Crystal; Symmetry; Case; experiment; Theory; Remark; Result
tetragonal Al2PdPtLa; P4/nmm; -; -; DFT-r2SCAN; -; mean atomic volume 20 Å3/atom
LaS2; Pnma; (100) surface, 4.0 Å film; -; HISS; doubtful: the cells may differ in a second way, such as a distortion that only some of them made, so their differences needn't come from the stated change; computed E_g 4.3 eV
Ba2ZnIn; Fm-3m; (110) surface, 5.8 Å film; -; r²SCAN+SOC; -; N(E) within ~0.2 eV of E_F 1.075 states/eV per atom
ilmenite SnCdO3; -; Lu-for-Cd substitution, 1 in 8; undoped SnCdO3 (ilmenite, R-3): band gap = 3.07 eV; DFT-HSE06; -; "computed maximum gap around the Fermi energy 2.702 eV; computed energy gap between occupied and unoccupied states 0.000 eV"
hexagonal YHBrI; P6_3mc; -; -; rVV10; without LO-TO splitting; highest-frequency Γ mode without LO–TO splitting 980 cm⁻¹
monoclinic As4O2Se3S; Cm; -; -; SevenNet-0+D3(BJ) (machine-learned potential); -; heat of formation -0.4 eV atom⁻¹
tetragonal InAuBa2O4; P4/mmm; neutral missing Au atom, 32-atom cell; -; DFT (LDA); doubtful: the moment doesn't fit the electron count, so bands are partly filled on this k-mesh; "net spin magnetisation per cell 0.778 μ_B; max. atomic spin moment m_s 0.128 μ_B"
trigonal PdLiKCl6; P312; neutral Cl self-interstitial, 27-atom cell; -; DFT-r2SCAN; -; "net spin magnetisation per cell 1 μ_B; max. atomic spin moment m_s 0.255 μ_B"
tetragonal AgPd3Ca2As4; P-4m2; Au-for-Ag substitution, 1 in 4; -; SG4; -; N(E) within ~0.4 eV of E_F 0.348 states/eV per atom
AcBr2I; Cmcm; (010) surface, 12.2 Å film; -; HISS; -; computed minimum vertical band gap 4.357 eV
tetragonal GaAuSe2; P4_2/m; (101) face, 17.6 Å film; -; EV93; -; valence band maximum below the vacuum level 5.6 eV
rhombohedral HfSn2SiO6; R3; 2D sheet, 1 layer; -; rVV10; -; valence band maximum below the vacuum level 5.6 eV
orthorhombic ordered Hf3.5Ti0.5CN; Pmm2; -; -; DFT-r2SCAN; -; N(E) within ~0.4 eV of E_F 0.451 states/eV per atom
Ni2Mn; -; thin (001)-oriented layer, about 11 Å thick ({100} on the underlying cubic axes), with Pd for the outermost Mn; -; BEEF-vdW; -; electron work function 5.2 eV
BiAsSe3; R3m; sheet, 2 layers; -; r²SCAN+rVV10; -; cleaving energy 0.3 J m-2
monoclinic Al3Zn; C2/m; Cd-for-Zn substitution, 1 in 9; -; DFT-r2SCAN; -; substitution energy 0.4 eV